Formula & System & Theory & Remark & Electric field across the film thickness (negative when opposing the polarisation) [MV/cm] \\
\hline
short-circuited TaN(111)/Pca2_1-ZrO$_{2}$(001)/TaN(111) heterostructure with each electrode terminated by its Ta plane & 8-cation-layer film, NaCl-type TaN coherently strained to it, single domain, atomically abrupt interfaces, cubic fluorite as the polarization reference & r²SCAN+rVV10 & not checked against measurements; an electrode reconstructed & 3.3 \\